First-principles data

- reaction N$_{2}$H$_{4}$* → 2 NH$_{2}$* on Rh(211) precovered with 1.7 (EtCp) per nm², surface cell area 1.78 nm²: r²SCAN+rVV10//rev-vdW-DF2 (remark: the same calculation in rev-vdW-DF2 missed its lab check on clean surfaces' barriers; the slab's lower magnetic state isn't used) energy barrier for the surface reaction from the adsorbed initial state 0.39 eV, E$_{TS}$ − E(separately adsorbed products) 2.77 eV
- elementary step HCOOH* → HCO* + OH* over Mo(110) in the presence of 2.9 preadsorbed (CH$_{3}$)$_{3}$CN species per nm², surface cell area 1.75 nm²: RPBE//rev-vdW-DF2 (remark: the reactant is unbound in this method, so this means little) energy barrier for the surface reaction from the adsorbed initial state 0.37 eV